Computed values

formula & space group & case & functional & remark & work function [eV] \\
\hline
Ni$_{4}$PtFeMn$_{4}$(110) slab & P4/m & 4.7 Å thick film & DFT (PBEsol) & - & 4.08 \\
WTiN(110) slab & I4$_{1}$md & 8.9 Å thick film & v2-sregTM & - & 3.69 \\
SnGaMn & - & (001) slab, thickness: approx. 12 Å & TASK & doubtful & 4.63 \\
NbTaN(010) slab & P2$_{1}$/m & 9.3 Å thick film & vdW-DF3-opt1 & - & 3.90 \\